DFT results

Within HSE06, Cs2KNp2S7 (I4/mmm) is found to have a theoretical band gap of 0.00 eV.

Ba3SnO4 (Pmn2_1) was studied in HSE06, where its theoretical band gap equals 2.89 eV.

Rh4Zn3Sb (I4/mmm) was studied in r2SCAN, where its theoretical band gap equals 0.00 eV.

K2TiH2F8 (P2_1/c) was studied in HSE06, where its theoretical band gap equals 7.03 eV.

Within HSE06, CoPt6In (P4/mmm) is found to have a theoretical band gap of 0.00 eV.

Within HSE06, CmB3O6 (C2/c) is found to have a theoretical band gap of 6.88 eV.

C15H19ClN2Pd (P-1) was studied in HSE06, where its theoretical band gap equals 3.43 eV.

NaGdIn2Br6 (C2) was studied in HSE06, where its theoretical band gap equals 3.54 eV.

Within HSE06, K3TlSc2O6 (C2/m) is found to have a theoretical band gap of 3.73 eV.

PdPuO4 (P21/c) was studied in r2SCAN+U, where its theoretical band gap equals 0.40 eV.

Within HSE06, RbCuInBr6 (P1) is found to have a theoretical band gap of 2.05 eV.

Within HSE06, LiGaUCl6 (P-31c) is found to have a theoretical band gap of 2.85 eV.

Within r2SCAN+U, Ga2UBr6 (P2_1/c) is found to have a theoretical band gap of 1.53 eV.

Within HSE06, Fr2SnBrCl5 (I4mm) is found to have a theoretical band gap of 3.46 eV.

Within HSE06, Cs2TcOF5 (I4mm) is found to have a theoretical band gap of 2.04 eV.

Within r2SCAN, Y2Pt3AgGa4 (P-4m2) is found to have a theoretical band gap of 0.00 eV.

ZnIn2CrO6 (P1) was studied in HSE06, where its theoretical band gap equals 2.33 eV.

EuPd2As2 (I4/mmm) was studied in HSE06, where its theoretical band gap equals 0.00 eV.

Within HSE06, rutile ZnF2 (P42/mnm) is found to have a theoretical band gap of 6.16 eV. As measured, ZnF2 (P42/mnm) has a band gap of 7.0 eV.

KNa2In3Cl6 (C2/m) was studied in HSE06, where its theoretical band gap equals 3.39 eV.

Within HSE06, Sn2P5O15 (Pc) is found to have a theoretical band gap of 1.78 eV.

Ag2NiMnO4 (P2/m) was studied in HSE06, where its theoretical band gap equals 1.44 eV.

K2MnHf2Te6 (C2/m) was studied in HSE06, where its theoretical band gap equals 1.14 eV.

Within HSE06, Ca4SnS5 (I4) is found to have a theoretical band gap of 2.12 eV.

Sr2Cu3InSn4 (P-4m2) was studied in r2SCAN, where its theoretical band gap equals 0.00 eV.

Within r2SCAN, Mg5InSn4 (P4/mmm) is found to have a theoretical band gap of 0.00 eV.

Within HSE06, K2SrBr2Cl2 (C2/m) is found to have a theoretical band gap of 5.69 eV.

BiScO3 (R3m) was studied in HSE06, where its theoretical band gap equals 4.30 eV.

Within GW (G₀W₀@r2SCAN), CdSiAsP (I2_12_12_1) is found to have a theoretical band gap of 1.97 eV.

Al2SnSe4 (I4/m) was studied in HSE06, where its theoretical band gap equals 1.22 eV.

Within HSE06, Sc3RhPd2Sn3 (P-62m) is found to have a theoretical band gap of 0.00 eV.

Within HSE06, Ba2PuO6 (C2/m) is found to have a theoretical band gap of 0.91 eV.